{"compound": "triclinic Ag16PtIn15Te24Se8", "space_group": "P1", "method": "r²SCAN+rVV10", "bulk modulus [GPa]": 47}